tetragonal TeSe [P4/mmm], -1.5% uniaxial strain along [110] by PBEsol => lowest ω_opt(Γ) (< 0 if imaginary) 88.19 cm^-1
ZrRuN2 [R-3m] by r2SCAN => lowest ω_opt(Γ) (< 0 if imaginary) 90.33 cm^-1
tetragonal ScLa [P4/mmm], -2% biaxial strain in the (001) plane by optB88-vdW => lowest ω_opt(Γ) (< 0 if imaginary) 142.3 cm^-1
orthorhombic perovskite lanthanum scandate, +3% uniaxial strain along [100] by r2SCAN => lowest ω_opt(Γ) (< 0 if imaginary) 89.71 cm^-1
trigonal ZnHgSe2 [P3m1], +1% uniaxial strain along [0001] by SevenNet-l3i5 (machine-learned potential) => lowest ω_opt(Γ) (< 0 if imaginary) 34.41 cm^-1
orthorhombic Ni2PdCo3Fe2 [Pmm2] by EAM (force field) => lowest ω_opt(Γ) (< 0 if imaginary) 124.3 cm^-1
trigonal MnCdO2 [P3m1] by PET-OMat-S (machine-learned potential) => lowest ω_opt(Γ) (< 0 if imaginary) 36.06 cm^-1
Ni3SO6 [R3] by PET-OMat-S (machine-learned potential) => lowest ω_opt(Γ) (< 0 if imaginary) 153.9 cm^-1
BiSbSe3, sheet, +4% biaxial strain in its plane by rev-vdW-DF2 => lowest ω_opt(Γ) (< 0 if imaginary) 42.28 cm^-1
rhombohedral Li2HCl [R-3m], +3% uniaxial strain along [1-100] by PBEsol => lowest ω_opt(Γ) (< 0 if imaginary) 188.3 cm^-1, average high-frequency dielectric constant 3.484
2H-copper aluminum oxide by PBEsol => lowest ω_opt(Γ) (< 0 if imaginary) 72.47 cm^-1
trigonal Si2GeSn [P3m1] by PET-OMAD-S (machine-learned potential) => lowest ω_opt(Γ) (< 0 if imaginary) 48.13 cm^-1
trigonal HfIn2MgO6 [P-3m1], +0.75% uniaxial strain along [11-20] by PBEsol => lowest ω_opt(Γ) (< 0 if imaginary) 64.66 cm^-1, average high-frequency dielectric constant 4.901, orientationally averaged refractive index in the long-wavelength limit 2.214
CsCl-type RuZr, -2.4% biaxial strain in the (001) plane by PET-OMAD-S (machine-learned potential) => lowest ω_opt(Γ) (< 0 if imaginary) 191.8 cm^-1
monoclinic In4YN5 [C2/m] by r2SCAN => lowest ω_opt(Γ) (< 0 if imaginary) 114.5 cm^-1
2H-germanium by PBE => lowest ω_opt(Γ) (< 0 if imaginary) 52.97 cm^-1
2H-copper scandium oxide by PBEsol => lowest ω_opt(Γ) (< 0 if imaginary) 51.80 cm^-1, average high-frequency dielectric constant 6.048, orientationally averaged refractive index in the long-wavelength limit 2.459, birefringence (n_e − n_o) -0.163
tetragonal AlCoLa2O6 [P4/mmm] by PET-OMat-S (machine-learned potential) => lowest ω_opt(Γ) (< 0 if imaginary) 76.81 cm^-1
rhombohedral Al4AsSb3 [R3m], +2% biaxial strain in the (0001) plane by PBEsol => lowest ω_opt(Γ) (< 0 if imaginary) 42.60 cm^-1
tetragonal Al2NiRh [P4/mmm], -3.6% biaxial strain in the (001) plane by PET-OMat-S (machine-learned potential) => lowest ω_opt(Γ) (< 0 if imaginary) 144.9 cm^-1
hexagonal diamond tin by PET-OMAD-S (machine-learned potential) => lowest ω_opt(Γ) (< 0 if imaginary) 27.12 cm^-1
TaNbCN [P3m1] by PET-OMat-S (machine-learned potential) => lowest ω_opt(Γ) (< 0 if imaginary) 95.21 cm^-1
MgZnAl4Se8 [F-43m] by PBEsol => lowest ω_opt(Γ) (< 0 if imaginary) 82.36 cm^-1, average high-frequency dielectric constant 7.660, orientationally averaged refractive index in the long-wavelength limit 2.768, birefringence (n_e − n_o) 0.000
hexagonal MoSnS4 [P-6m2] by PET-OMat-S+D3(BJ) (machine-learned potential) => lowest ω_opt(Γ) (< 0 if imaginary) 29.44 cm^-1